Simulation summary

Sn2Te3 (P1), -0.5% biaxial strain in the (001) plane by r2SCAN → strain energy 0.202 meV per atom, average in-plane stress (σxx + σyy)/2 (tensile > 0) -0.157 GPa
tetragonal ZnRb₂F₂I₂ (I4/mmm) by SevenNet-0 (machine-learned potential) → modulus of rigidity (Hill average) 5.82 GPa, aggregate Young's modulus Y (VRH) 15.18 GPa, elastic tensor component C11 26.42 GPa, elastic tensor component C12 24.49 GPa, elastic tensor component C13 4.48 GPa, elastic tensor component C33 14.03 GPa
AgGe2P3 (Imm2) by PBEsol → mean atomic volume 20.7 A^3/atom
TbPdAl5 (P4/mmm) by PET-OMat-S (machine-learned potential) → mean atomic volume 18.5 A^3/atom
orthorhombic Ca₃BaS₄ (Cmmm), P-1 atomic arrangement by PBEsol → formation energy -2.14 eV per atom
monoclinic GaCd₂AgSe₄ (Cm) by LAK → theoretical band-gap energy 0.36 eV [expt.: GaCd2AgSe4 (phase not stated): band gap 1.74 eV (77 K, approximate value)]
cubic TiSc₃O (Pm-3m) by r2SCAN (remark: not the ground state) → net magnetization 0.65 Bohr magnetons per atom
double perovskite barium iron molybdate (Fm-3m) by r2SCAN → a 8.069 angstrom, density 6.606 g/cm3, avg. NN distance rNN 2.147 angstrom, minimum first-shell coordination distance d_min of Mo 1.955 angstrom, first-shell Mo bond distance (max.) 1.955 angstrom [expt.: a = 8.06 Å (double perovskite)]
cubic AgNaCs₂F₆ (Fm-3m) by LDA (remark: doubtful: the average over energy may be far from the value at the Fermi level itself, and can even change the other way) → average DOS within approximately ±0.2 eV of the Fermi level 0.901 states/eV per atom
orthorhombic W₅NbTa₂ (Fmmm) by r2SCAN → mean atomic volume 16.5 A^3/atom
Ba2SrI6 (P-62m) by AK13 → theoretical band-gap energy 4.67 eV
tetragonal AuCoBa₂N (P4/mmm), (001) in-plane biaxial strain of +1% by PBEsol+DMFT → maximum long-time d-shell magnetic moment in the paramagnetic phase 1.244 μ_B, largest unscreened (instantaneous) d-shell local moment 1.872 μ_B, effective mass enhancement 3.363
Ti2Mo2N3 (I4/mmm) by SOGGA → average DOS within approximately ±0.2 eV of the Fermi level 0.378 states/eV per atom
orthorhombic AlIn₄P₄Sb (Imm2) by r2SCAN → compression modulus 66 GPa
tetragonal CsGeN (P4/nmm) by PBEsol → min. optical phonon freq. at Γ (imag. as negative) 22.12 cm-1, ε∞ (isotropic average) 3.859, directionally averaged long-wavelength refractive index 1.964, ne − no 0.127
triclinic BiSn₂SbTe₅ (P1), P1 ordered phase, 67% dissimilar pairs by TASK → theoretical band-gap energy 0.00 eV
trigonal PdPt₂Se₆ (P-31m), P-31m ordered phase, 33% dissimilar pairs by r2SCAN+D3(BJ) → density 8.748 g/cm3, avg. NN distance rNN 2.513 angstrom, a 6.479 angstrom, c lattice constant 10.13 angstrom
monoclinic PbTl₂Br₄ (C2/m), uniaxial strain ε = -3.6% along [100] by r2SCAN → mean atomic volume 35.8 A^3/atom
tetragonal GaCa₂BaO₄F (I4/mcm) by r2SCAN → electron effective mass 0.45 m_0
triclinic VNbCaO₆ (P1) by r2SCAN → median energy of optical transitions 6.654 eV
monoclinic HgAg₂SiSe₂Te₂ (Cm), Cm ordered phase, 58% dissimilar pairs by HSE06 → theoretical band-gap energy 0.66 eV
Mg2Cd2Se3Te (C2) by r2SCAN → electron effective mass 0.17 m_0
cubic HgCu₃Te₄ (P-43m) by HSE06 → mean atomic volume 24.5 A^3/atom
Sr2CoPO6 (Fm-3m) by vdW-DF2 → mean atomic volume 11.6 A^3/atom
tetragonal InPd₆Mg (P4/mmm) by r2SCAN → elastic tensor component C33 171.7 GPa, elastic tensor component C44 66.40 GPa, Poisson's ratio (Hill) 0.388, polycrystalline longitudinal sound velocity 4.397 km/s, polycrystalline transverse sound velocity 1.883 km/s, θD from the mean sound velocity 253.6 K
orthorhombic CuCoTi (Cmcm) by r2SCAN → theoretical band-gap energy 0.00 eV
rhombohedral ZrSc₂MgO₆ (R3) by PBEsol → formation energy -3.41 eV per atom
hexagonal zirconium ditelluride (ZrTe₂) (P6₃mc) by SCAN → average DOS within approximately ±0.2 eV of the Fermi level 0.250 states/eV per atom
tetragonal Al₄Ir₅Hf (P4/mmm), uniaxial strain ε = +1.5% along [001] by mBEEF → average DOS within approximately ±0.2 eV of the Fermi level 0.189 states/eV per atom, strain energy 2.648 meV per atom, uniaxial stress σ (positive in tension) 4.216 GPa
CoNi2 (P-3m1) by LDA (VWN) → average DOS within approximately ±0.2 eV of the Fermi level 1.197 states/eV per atom, avg. Fermi velocity vF 3.051 10⁵ m/s, spin polarisation near the Fermi level -73.03 %, maximum site-projected spin moment 1.645 μ_B
cubic Ni₄AuHf (F-43m) by r2SCAN (remark: doubtful: it includes the strain energy of another functional's geometry) → formation energy -0.44 eV per atom
tetragonal RuMn₄Zr₅ (P4/mmm) by SevenNet-0 (machine-learned potential) → elastic tensor component C44 9.07 GPa, Poisson's ratio (Hill) 0.451, polycrystalline longitudinal sound velocity 4.956 km/s, polycrystalline transverse sound velocity 1.484 km/s, θD from the mean sound velocity 197.5 K